Calculated properties

r2SCAN+U predicts that MoMn2MgO6 (R-3m) has a net magnetic moment μ of 0.00 μB/atom.